Calculated properties

Crystal & Space group & Method & Result \\
\hline
HfTiMoAg & P4mm & PET-OMat-S (machine-learned potential) & elastic stiffness constant C$_{44}$ 40.16 GPa; VRH Poisson's ratio 0.351; longitudinal wave velocity of the polycrystalline aggregate 4.211 km/s; polycrystalline transverse sound velocity 2.019 km/s; Debye temperature from elastic wave velocities 257.9 K \\
SiS$_2$ & Cc, monoclinic & DFT (PBEsol) & theoretical direct gap E$_g$,dir 2.717 eV \\